Crystal	Space group	Case	Method	Remark	Result
HfO2/SiO2 on Si(001)	-	Si atom (bonded to 3 Si at 2.39 to 2.44 Å; 0.0 Å from the defect's centre; 0.2 Å into the Si from the Si/SiO2 interface at the channel's upper face) at a Si dangling bond (backed by three Si) (charge -1; 0.2 Å into the Si from the Si/SiO2 interface at the channel's upper face) in a stack	PBEsol ΔSCF on HSE06 geometries	atoms' shifts narrowly missed their lab check; one small model of the interface; the frozen core made Si's shifts 12% too large in test molecules	core-level Si 2p binding-energy shift (relative to the same atom without the defect) -1.24 eV; initial-state part of the Si 2p shift (relative to the same atom without the defect) -0.99 eV; final-state (screening) part of the Si 2p shift (relative to the same atom without the defect) -0.25 eV
SiO2/strained-Si0.75Ge0.25(001) (in-plane lattice constant of Si)	-	Si atom (bonded to 3 Si at 2.36 to 2.44 Å and 1 Ge at 2.66 Å; 2.2 Å from the defect's centre; 2.3 Å into the Si0.75Ge0.25 from the interface) at a Ge vacancy (charge 0; 0.5 Å into the Si0.75Ge0.25 from the interface) in a stack	r2SCAN ΔSCF on HSE06 geometries	atoms' shifts narrowly missed their lab check; one small model of the interface; the alloy is an ordered stand-in; atoms move off their sites; the frozen core made Si's shifts 12% too large in test molecules	core-level Si 2p binding-energy shift (relative to the mean line inside the Si0.75Ge0.25 without the defect) 0.12 eV
diamond cubic Si	Fd-3m	Rh on Si's site, charge -1, atom: Si with 3 Si at 2.29 to 2.36 Å and 1 Rh at 2.31 Å, 2.3 Å from the defect	PBEsol ΔSCF on r2SCAN geometries	such values missed their lab check; one k-point can split like atoms by about 0.3 eV; the frozen core may make Si's shifts 10 to 20% too large	core-level Si 2p binding-energy shift (relative to the perfect crystal) -0.94 eV
Si4O5N2 film on the Si(001) substrate	-	Si atom (bonded to 3 Si at 2.36 to 2.41 Å; 2.3 Å from the defect's centre; 3.2 Å into the Si from the interface) at a Si vacancy (charge 0; 1.8 Å into the Si from the interface) in a stack	r2SCAN ΔSCF on HSE06 geometries	atoms' shifts narrowly missed their lab check; one small model of the interface; atoms move off their sites; the frozen core made Si's shifts 12% too large in test molecules	core-level Si 2p binding-energy shift (relative to the same atom without the defect) -1.36 eV
nitrided SiO2 on the polar faces of 4H-SiC	-	Si atom (bonded to 4 C at 1.85 to 1.91 Å; 3.6 Å from the defect's centre; 5.7 Å into the 4H-SiC from the interface at the Si face (0001) of 4H-SiC) at interstitial H (charge -1; 7.1 Å into the 4H-SiC from the interface at the C face (000-1) of 4H-SiC) in a stack	HSE06 ΔSCF	atoms' shifts narrowly missed their lab check; one small model of the interface; the frozen core made Si's shifts 12% too large in test molecules	core-level Si 2p binding-energy shift (relative to the same atom without the defect) -0.40 eV
4H-SiC	-	O_i, 4H polytype, charge 0, on the C site with 4 Si at 1.88 to 1.90 Å, atom: Si with 1 O at 1.59 Å and 3 C at 1.84 to 1.86 Å, 1.6 Å from the defect	r2SCAN ΔSCF	such values missed their lab check; the frozen core may make Si's shifts 10 to 20% too large	core-level Si 2p binding-energy shift (relative to the same site in the perfect crystal) 0.22 eV; core-level Si 2p binding-energy shift (relative to the mean over Si's sites in the perfect crystal) 0.23 eV; initial-state part of the Si 2p shift (relative to the same site in the perfect crystal) 0.06 eV; final-state (screening) part of the Si 2p shift (relative to the same site in the perfect crystal) 0.16 eV
tetragonal HfSiO4	I4_1/amd	Sb_Hf, charge +1, atom: Si with 4 O at 1.62 to 1.66 Å, 3.6 Å from the defect	PBEsol ΔSCF on r2SCAN geometries	such values missed their lab check; the frozen core may make Si's shifts 10 to 20% too large	core-level Si 2p binding-energy shift (relative to the perfect crystal) 0.46 eV
SiO2 on Si(001) (model 3)	-	Si atom (bonded to 1 F at 1.59 Å, 1 O at 1.62 Å and 2 Si at 2.33 to 2.36 Å; bonded to the added F; 0.8 Å into the Si from the interface) at a Si dangling bond (backed by two Si and one O) with added F (charge 0; 0.2 Å into the Si from the interface) in a stack	HSE06 ΔSCF	atoms' shifts narrowly missed their lab check; one small model of the interface; the frozen core made Si's shifts 12% too large in test molecules	core-level Si 2p binding-energy shift (relative to the same atom without the defect) 1.04 eV
low quartz (SiO2)	-	Ge_Si-C_O complex, charge -2, atom: Si with 3 O at 1.63 to 1.65 Å and 1 C at 1.79 Å, part of the defect	HSE06 ΔSCF on r2SCAN geometries	such values missed their lab check; the frozen core may make Si's shifts 10 to 20% too large	core-level Si 2p binding-energy shift (relative to the perfect crystal) -2.90 eV
m-ZrO2	-	H_i-Si_Zr complex, charge +1, atom: Si with 4 O at 1.62 to 1.69 Å, part of the defect	HSE06 ΔSCF on r2SCAN geometries	such values missed their lab check; the frozen core may make Si's shifts 10 to 20% too large	core-level Si 2p binding-energy shift (relative to Si on Zr's site at charge 0) -0.12 eV